First-principles data

When Cu solute at the Σ9 (221)[1-10] STGB in fcc Ir (solute in place of Ir, solute density per area 4.51 nm⁻²) is calculated with LAK + Landauer transport (remark: the same calculation in r2SCAN missed its lab check on pure metals' clean boundaries; may not be converged), the solute-induced increase in specific grain boundary resistance is 0.1 fΩ m², the specific resistance (resistance × area) is 0.775 fΩ m², the R̄ is 59.9 % and the Landauer G/A is 0.7728 ×10¹⁵ S/m².